r2SCAN+U gives ZnCoO<sub>3</sub> [C2/c, No. 15] an average Bader volume of Zn of 10.0 Å³, an average Bader volume of Co of 6.7 Å³ and an average Bader volume of O of 11.1 Å³.

r2SCAN+U predicts that K<sub>3</sub>MnBrF<sub>6</sub> [P4/mbm, No. 127] has an average Bader volume of K of 20.7 Å³, an average Bader volume of Mn of 6.2 Å³, an average Bader volume of Br of 39.3 Å³ and an average Bader volume of F of 16.4 Å³.

r²SCAN predicts that La<sub>2</sub>MgGe<sub>2</sub> [P4/mbm, No. 127] has an average Bader volume of La of 25.1 Å³, an average Bader volume of Mg of 16.1 Å³ and an average Bader volume of Ge of 32.3 Å³.

r²SCAN predicts that CaYS<sub>2</sub> [P6<sub>3</sub>/mmc, No. 194] has an average Bader volume of Ca of 14.0 Å³, an average Bader volume of Y of 15.1 Å³ and an average Bader volume of S of 29.6 Å³.

r2SCAN+U predicts that PuO2 [Fm-3m] has an average Bader volume of Pu of 15.2 Å³ and an average Bader volume of O of 12.2 Å³.

r²SCAN predicts that Ca<sub>5</sub>LaIn<sub>6</sub> [Cmmm, No. 65] has an average Bader volume of Ca of 15.6 Å³, an average Bader volume of La of 26.5 Å³ and an average Bader volume of In of 40.1 Å³.

r²SCAN predicts that Y<sub>2</sub>Ge<sub>5</sub> [Pmmn, No. 59] has an average Bader volume of Y of 15.6 Å³ and an average Bader volume of Ge of 23.2 Å³.

r²SCAN predicts that Zr2Co3 [Fdd2] has an average Bader volume of Zr of 14.5 Å³ and an average Bader volume of Co of 15.8 Å³.

r²SCAN gives BaCaMgAu<sub>2</sub> [I-4m2, No. 119] an average Bader volume of Ba of 29.5 Å³, an average Bader volume of Ca of 15.1 Å³, an average Bader volume of Mg of 11.7 Å³ and an average Bader volume of Au of 42.0 Å³.

r2SCAN+rVV10 predicts that Ba6Au2Al [Fmmm] has an average Bader volume of Ba of 40.6 Å³, an average Bader volume of Au of 44.1 Å³ and an average Bader volume of Al of 46.5 Å³.

r2SCAN+U gives BiCu<sub>3</sub>Co<sub>4</sub>O<sub>12</sub> [Im-3, No. 204] an average Bader volume of Bi of 14.0 Å³, an average Bader volume of Cu of 8.5 Å³, an average Bader volume of Co of 7.0 Å³ and an average Bader volume of O of 9.7 Å³.

r²SCAN predicts that Ba<sub>6</sub>RhSn<sub>2</sub> [P2<sub>1</sub>/c, No. 14] has an average Bader volume of Ba of 37.5 Å³, an average Bader volume of Rh of 35.6 Å³ and an average Bader volume of Sn of 69.0 Å³.